compound, symmetry, functional, result
Ti3Ta2Al12Si3, I4/mmm, PBE, bulk modulus K 122 GPa
orthorhombic Ba2CdSb2, Cmc21, HSE06, V/N 38.4 Å3/atom
cubic Dy2RhHg, Fm-3m, r2SCAN, V/N 22.3 Å3/atom
monoclinic NaTl2VCl6, C2/m, r2SCAN+U, computed E_gap 1.56 eV